Mn2VCo6Ge3 (Immm) by SevenNet-0 (machine-learned potential) (remark: doubtful: the reference from which the result counts may be unsound) → energy of mixing from MnCo2Ge and VCo2Ge in the Fm-3m structure -4.165 meV/atom